Simulation summary

Compound & Case & Theory & Remark & Result \\
\hline
amorphous HfO2 with 6.7 OH per nm² & reaction O-H* + Hf(OiPr)4 → O-Hf(OiPr)3* + iPrOH (Hf(OiPr)4 = tetraisopropoxohafnium) at a full inhibitor layer of aniline (bound by aniline + OH* → C6H6N* + H2O; 4.2 per nm²), 1.19 nm² cell, gas at 10 Pa & transition-state theory on r²SCAN+rVV10 & not checked against measurements; a surface atom is drawn up, over an unknown barrier; an unconfirmed saddle; crowded by its periodic images; one patch of a glass that a learned potential made; with estimated vibrations & log10 of the prefactor of the reaction from the adsorbed state in s⁻¹ (250 °C) 10.9; log10 of the rate constant of the reaction from the adsorbed state in s⁻¹ (250 °C) -5.0 \\
amorphous SiO$_{2}$ with 4.1 OH/nm² & reaction O-[C3H9Si]* + Al(iBu)3 → O-Al(iBu)2* + [C3H9Si]iBu (Al(iBu)3 = triisobutylaluminium) at a full inhibitor layer of (dimethylamino)trimethylsilane (bound by SiMe3(NMe2) + H* → SiC3H9* + C2H7N; 2.8 per nm²), 1.45 nm² supercell & r²SCAN+rVV10 & not checked against measurements; from a constrained structure, not a true saddle; one patch of a glass that a learned potential made; the slab has a lower form & transition-state energy (relative to the separated reactants) 1.56 eV; activation barrier (from the adsorbed state) 2.27 eV \\
bare (110) face of tungsten & tetrakis(dimethylamido)hafnium adsorbed on a full inhibitor layer of aniline (bound by aniline → C6H6N* + ½ H2; 2.7 per nm²), 1.48 nm² supercell & r²SCAN+rVV10 & - & shortest distance from the molecule's H to an inhibitor's H 2.10 Å; height of the precursor's Hf above the undisturbed layer's top heavy atom 1.7 Å; net Bader charge of the adsorbed molecule -0.01 e \\
bare (111) face of copper & reaction Ta(NMe2)5 → Ta(NMe2)4* + NMe2* (Ta(NMe2)5 = pentakis(dimethylamido)tantalum) at a full inhibitor layer of aniline (bound by aniline → C6H6N* + ½ H2; 5.4 per nm²), 1.48 nm² supercell & optB88-vdW//r²SCAN+rVV10 & not checked against measurements; a product has no bond to the surface, and might desorb; a surface atom is drawn up, over an unknown barrier & reaction energy (from the separated reactants to the adsorbed products) 1.28 eV \\